{"formula": "the reaction CH2C(O)CHC(CH)O* + O* → CH2C(O)CHC(C)O* + OH* on Co(0001)", "xc": "harmonic transition-state theory on r2SCAN+rVV10//rev-vdW-DF2", "remark": "the same calculation in rev-vdW-DF2 missed its lab check on barriers; its magnetic state may differ from rev-vdW-DF2's", "log10 of the forward rate coefficient in s⁻¹ per surface site at 200 °C, for unit coverages of the reactants": -1.1, "log10 of the forward rate coefficient in s⁻¹ per surface site at 300 °C, for unit coverages of the reactants": 1.4, "log10 of the forward rate coefficient in s⁻¹ per surface site at 400 °C, for unit coverages of the reactants": 3.2, "log₁₀(k_−1/s⁻¹), reverse step, per site with θ = 1 for each reacting adsorbate, T = 300 °C": 4.5}
{"formula": "Langmuir–Hinshelwood step acac(a) + CH3OH(a) → Hacac(a) + CH3O(a) over Ir(111)", "case": "Hacac: acetylacetone (enol), acac: acetylacetonate", "xc": "harmonic transition-state theory on r2SCAN+rVV10//rev-vdW-DF2", "remark": "the same calculation in rev-vdW-DF2 missed its lab check on barriers", "log10 of the forward rate coefficient in s⁻¹ per surface site at 200 °C, for unit coverages of the reactants": 10.4, "log10 of the forward rate coefficient in s⁻¹ per surface site at 300 °C, for unit coverages of the reactants": 10.8, "log10 of the forward rate coefficient in s⁻¹ per surface site at 400 °C, for unit coverages of the reactants": 11.2}
{"formula": "*Rh(CH2CHCH) → *Rh + *CH2CHCH on Rh(111)", "xc": "harmonic transition-state theory on rev-vdW-DF2", "remark": "this method missed its lab check on barriers", "log10(k1/s⁻¹), forward step, T = 200 °C": 7.2, "log10(k1/s⁻¹), forward step, T = 300 °C": 8.2, "log10(k1/s⁻¹), forward step, T = 400 °C": 8.9, "log₁₀(k_−1/s⁻¹), reverse step, per site with θ = 1 for each reacting adsorbate, T = 300 °C": 11.6}
{"formula": "the reaction CHNH2* → CNH2* + H* on Si-terminated ZrSi2(021) (axes c < a < b)", "xc": "harmonic transition-state theory on optB88-vdW//rev-vdW-DF2", "remark": "the same calculation in rev-vdW-DF2 missed its lab check on barriers", "log10(k1/s⁻¹), forward step, T = 200 °C": 3.7, "log10(k1/s⁻¹), forward step, T = 300 °C": 5.4, "log10(k1/s⁻¹), forward step, T = 400 °C": 6.5, "log₁₀(k_−1/s⁻¹), reverse step, per site with θ = 1 for each reacting adsorbate, T = 300 °C": 6.8}
{"formula": "reaction Rh(Me-amd)(CO)2* → Rh(CO)2* + Me-amd* on Al/Rh-terminated RhAl(110)", "case": "Me-amd: N,N'-dimethylacetamidinate", "xc": "harmonic transition-state theory on RPBE//rev-vdW-DF2", "log10(k1/s⁻¹), forward step, T = 200 °C": 12.8, "log10(k1/s⁻¹), forward step, T = 300 °C": 12.8, "log10(k1/s⁻¹), forward step, T = 400 °C": 12.8, "log₁₀(k_−1/s⁻¹), reverse step, per site with θ = 1 for each reacting adsorbate, T = 300 °C": 4.9, "log₁₀ of the surface reaction probability per collision from the gas phase at 300 °C": 0.0}
{"formula": "splitting of chemisorbed Al(CH2CHCH2) into a aluminum adatom and adsorbed CH2CHCH2 on CoAl(110) with a mixed aluminum/cobalt termination", "xc": "harmonic transition-state theory on rev-vdW-DF2", "remark": "this method missed its lab check on barriers", "log10(k1/s⁻¹), forward step, T = 200 °C": 5.0, "log10(k1/s⁻¹), forward step, T = 300 °C": 6.5, "log10(k1/s⁻¹), forward step, T = 400 °C": 7.6, "log₁₀(k_−1/s⁻¹), reverse step, per site with θ = 1 for each reacting adsorbate, T = 300 °C": 7.6}
{"formula": "reaction CHCCHCHCHCHO* + O* → CHCCHCCHCHO* + OH* on the Ru(0001) surface", "xc": "harmonic transition-state theory on rev-vdW-DF2", "remark": "this method missed its lab check on barriers", "log10 of the forward rate coefficient in s⁻¹ per surface site at 200 °C, for unit coverages of the reactants": -1.7, "log10 of the forward rate coefficient in s⁻¹ per surface site at 300 °C, for unit coverages of the reactants": 1.0, "log10 of the forward rate coefficient in s⁻¹ per surface site at 400 °C, for unit coverages of the reactants": 2.8, "log₁₀(k_−1/s⁻¹), reverse step, per site with θ = 1 for each reacting adsorbate, T = 300 °C": 3.6}
{"formula": "reaction Mo(Cp)* + H* → Mo* + CpH* on Si-terminated tetragonal MoSi2(112)", "xc": "harmonic transition-state theory on rev-vdW-DF2", "remark": "this method missed its lab check on barriers; the saddle is only one stage's, and another may be higher; a much lower path may exist; DFT didn't follow the whole path", "log10 of the forward rate coefficient in s⁻¹ per surface site at 200 °C, for unit coverages of the reactants": -17.3, "log10 of the forward rate coefficient in s⁻¹ per surface site at 300 °C, for unit coverages of the reactants": -12.1, "log10 of the forward rate coefficient in s⁻¹ per surface site at 400 °C, for unit coverages of the reactants": -8.4, "log₁₀(k_−1/s⁻¹), reverse step, per site with θ = 1 for each reacting adsorbate, T = 300 °C": 7.3}
{"formula": "Ti(NH2)I4* dissociation into TiI4* and NH2* on the N/Ti-terminated TiN(100) surface", "xc": "harmonic transition-state theory on rev-vdW-DF2", "remark": "this method missed its lab check on barriers", "log10(k1/s⁻¹), forward step, T = 200 °C": -4.6, "log10(k1/s⁻¹), forward step, T = 300 °C": -1.1, "log10(k1/s⁻¹), forward step, T = 400 °C": 1.4}
{"formula": "MoO((CH3)3CN)* → MoO* + (CH3)3CN* on the Mo(110) surface", "xc": "harmonic transition-state theory on r2SCAN+rVV10//rev-vdW-DF2", "remark": "the same calculation in rev-vdW-DF2 missed its lab check on barriers; a ligand is bound by another atom than usual; no saddle, and the path may rise further", "log10(k1/s⁻¹), forward step, T = 200 °C": 8.4, "log10(k1/s⁻¹), forward step, T = 300 °C": 9.2, "log10(k1/s⁻¹), forward step, T = 400 °C": 9.7}
{"formula": "C2H4* dissociation to CH2CH* + H* on Si-terminated IrSi(011) (cell axes ordered b < a < c)", "xc": "harmonic transition-state theory on rev-vdW-DF2", "remark": "this method missed its lab check on barriers", "log10(k1/s⁻¹), forward step, T = 200 °C": 6.5, "log10(k1/s⁻¹), forward step, T = 300 °C": 7.6, "log10(k1/s⁻¹), forward step, T = 400 °C": 8.4, "log₁₀(k_−1/s⁻¹), reverse step, per site with θ = 1 for each reacting adsorbate, T = 300 °C": 8.2, "log₁₀ of the surface reaction probability per collision from the gas phase at 300 °C": -0.2}
{"formula": "SiClF* dissociation to SiCl* and F* on NiSi(010) with mixed Ni/Si termination (indexed with b < a < c)", "xc": "harmonic transition-state theory on r2SCAN+rVV10//rev-vdW-DF2", "remark": "the same calculation in rev-vdW-DF2 missed its lab check on barriers", "log10(k1/s⁻¹), forward step, T = 200 °C": 7.6, "log10(k1/s⁻¹), forward step, T = 300 °C": 8.4, "log10(k1/s⁻¹), forward step, T = 400 °C": 9.1, "log₁₀(k_−1/s⁻¹), reverse step, per site with θ = 1 for each reacting adsorbate, T = 300 °C": 5.5}
{"formula": "the reaction MoOCl2* → MoOCl* + Cl* on Mo/N-terminated β-Mo2N(001)", "xc": "harmonic transition-state theory on RPBE//rev-vdW-DF2", "log10(k1/s⁻¹), forward step, T = 200 °C": 12.4, "log10(k1/s⁻¹), forward step, T = 300 °C": 12.4, "log10(k1/s⁻¹), forward step, T = 400 °C": 12.5, "log₁₀(k_−1/s⁻¹), reverse step, per site with θ = 1 for each reacting adsorbate, T = 300 °C": 8.1}
{"formula": "reaction CO* → C* + O* on Si-terminated Mo3Si(110)", "xc": "harmonic transition-state theory on rev-vdW-DF2", "remark": "this method missed its lab check on barriers; a much lower path may exist", "log10(k1/s⁻¹), forward step, T = 200 °C": -8.8, "log10(k1/s⁻¹), forward step, T = 300 °C": -5.2, "log10(k1/s⁻¹), forward step, T = 400 °C": -2.6, "log₁₀(k_−1/s⁻¹), reverse step, per site with θ = 1 for each reacting adsorbate, T = 300 °C": 1.4, "log₁₀ of the surface reaction probability per collision from the gas phase at 300 °C": -6.7}
{"formula": "TaH2(a) + H(a) → TaH(a) + H2(a) on an ε-TaN(10-11) slab terminated by N atoms", "xc": "harmonic transition-state theory on RPBE//rev-vdW-DF2", "remark": "freeing the products takes more than this barrier; an earlier saddle may be higher; a reactant or product has no intact minimum", "log10 of the forward rate coefficient in s⁻¹ per surface site at 200 °C, for unit coverages of the reactants": -2.2, "log10 of the forward rate coefficient in s⁻¹ per surface site at 300 °C, for unit coverages of the reactants": 0.6, "log10 of the forward rate coefficient in s⁻¹ per surface site at 400 °C, for unit coverages of the reactants": 2.6}
{"formula": "*NH2 → *NH + *H on NiSi2(111) (Si-terminated)", "xc": "harmonic transition-state theory on rev-vdW-DF2", "remark": "this method missed its lab check on barriers", "log10(k1/s⁻¹), forward step, T = 200 °C": -3.6, "log10(k1/s⁻¹), forward step, T = 300 °C": -0.9, "log10(k1/s⁻¹), forward step, T = 400 °C": 1.0, "log₁₀(k_−1/s⁻¹), reverse step, per site with θ = 1 for each reacting adsorbate, T = 300 °C": 7.1}
{"formula": "SiH4* dissociation to SiH3* + H* over Cl-precovered (10.3 nm⁻²), Si-terminated C54-TiSi2(111)", "case": "in-plane cell area 1.36 nm²", "xc": "harmonic transition-state theory on rev-vdW-DF2", "remark": "this method missed its lab check on clean surfaces' barriers; the surface itself rearranges; the layer rearranges into a lower form than its reference; the layer has a lower arrangement that the search missed; counts from the reactant's rearranged layer; the top may be too high, as its layer is in a higher form than the reactant's; may include a further rebuilding of the surface", "log10(k1/s⁻¹), forward step, T = 200 °C": 0.3, "log10(k1/s⁻¹), forward step, T = 300 °C": 2.0, "log10(k1/s⁻¹), forward step, T = 400 °C": 3.2}
{"formula": "elementary step *Hf(NH)Cl3 → *Hf(HCl)NCl2 on the Hf/N-terminated (100) surface of HfN", "xc": "harmonic transition-state theory on optB88-vdW//rev-vdW-DF2", "remark": "the same calculation in rev-vdW-DF2 missed its lab check on barriers; the program warned about an electronic state; probably too high; no saddle, and the path may rise further", "log10(k1/s⁻¹), forward step, T = 200 °C": -19.3, "log10(k1/s⁻¹), forward step, T = 300 °C": -13.5, "log10(k1/s⁻¹), forward step, T = 400 °C": -9.4}
{"formula": "step in which adsorbed Al(CH3)3Cl and adsorbed RuCl3 react to give adsorbed Al(CH3)2Cl and adsorbed Ru(CH3)Cl3 on Al-terminated RuAl(100)", "xc": "harmonic transition-state theory on RPBE//rev-vdW-DF2", "remark": "an adsorbate has partly split; a bond is so stretched that an adsorbate may be little more than its pieces; close to its periodic image, so may depend on the cell's size; the barrier may be far too high, as the path may not begin at the reactant's lowest pose; only an estimate, as no saddle converged", "log10 of the forward rate coefficient in s⁻¹ per surface site at 200 °C, for unit coverages of the reactants": -4.7, "log10 of the forward rate coefficient in s⁻¹ per surface site at 300 °C, for unit coverages of the reactants": -1.9, "log10 of the forward rate coefficient in s⁻¹ per surface site at 400 °C, for unit coverages of the reactants": 0.1}
{"formula": "*CH3C(O)CHC(C)O → *CH3C(O)CHCC + *O on CoSi2(111) (Si-terminated)", "xc": "harmonic transition-state theory on RPBE//rev-vdW-DF2", "remark": "the surface itself rearranges", "log10(k1/s⁻¹), forward step, T = 200 °C": 3.8, "log10(k1/s⁻¹), forward step, T = 300 °C": 5.4, "log10(k1/s⁻¹), forward step, T = 400 °C": 6.5, "log₁₀(k_−1/s⁻¹), reverse step, per site with θ = 1 for each reacting adsorbate, T = 300 °C": 7.6}
{"formula": "*CHCHO → *C2H2 + *O over Cu(111)", "xc": "harmonic transition-state theory on optB88-vdW//rev-vdW-DF2", "remark": "the same calculation in rev-vdW-DF2 missed its lab check on barriers", "log10(k1/s⁻¹), forward step, T = 200 °C": -4.5, "log10(k1/s⁻¹), forward step, T = 300 °C": -1.5, "log10(k1/s⁻¹), forward step, T = 400 °C": 0.6, "log₁₀(k_−1/s⁻¹), reverse step, per site with θ = 1 for each reacting adsorbate, T = 300 °C": 4.0}
{"formula": "reaction Al(N(CH3)2)3* + TiCpCl3* → Al(N(CH3)2)3Cl* + TiCpCl2* on Al-terminated Al3Ti(110)", "xc": "harmonic transition-state theory on optB88-vdW//rev-vdW-DF2", "remark": "the same calculation in rev-vdW-DF2 missed its lab check on barriers", "log10 of the forward rate coefficient in s⁻¹ per surface site at 200 °C, for unit coverages of the reactants": 1.1, "log10 of the forward rate coefficient in s⁻¹ per surface site at 300 °C, for unit coverages of the reactants": 2.8, "log10 of the forward rate coefficient in s⁻¹ per surface site at 400 °C, for unit coverages of the reactants": 4.0, "log₁₀(k_−1/s⁻¹), reverse step, per site with θ = 1 for each reacting adsorbate, T = 300 °C": -0.8}
{"formula": "breakup of adsorbed Al(CH3CH(CH2)CH3)Cl into surface-bound AlCl and CH3CH(CH2)CH3 fragments on the Al/Ir-terminated (110) face of IrAl", "xc": "harmonic transition-state theory on optB88-vdW//rev-vdW-DF2", "remark": "the same calculation in rev-vdW-DF2 missed its lab check on barriers", "log10(k1/s⁻¹), forward step, T = 200 °C": 6.0, "log10(k1/s⁻¹), forward step, T = 300 °C": 7.0, "log10(k1/s⁻¹), forward step, T = 400 °C": 7.8, "log₁₀(k_−1/s⁻¹), reverse step, per site with θ = 1 for each reacting adsorbate, T = 300 °C": 6.2}
{"formula": "the reaction SiF3CH3* → SiF2CH3* + F* on W(110)", "xc": "harmonic transition-state theory on optB88-vdW//rev-vdW-DF2", "remark": "the same calculation in rev-vdW-DF2 missed its lab check on barriers; DFT didn't follow the whole path", "log10(k1/s⁻¹), forward step, T = 200 °C": 7.9, "log10(k1/s⁻¹), forward step, T = 300 °C": 8.6, "log10(k1/s⁻¹), forward step, T = 400 °C": 9.0, "log₁₀(k_−1/s⁻¹), reverse step, per site with θ = 1 for each reacting adsorbate, T = 300 °C": 4.5, "log₁₀ of the surface reaction probability per collision from the gas phase at 300 °C": -3.7}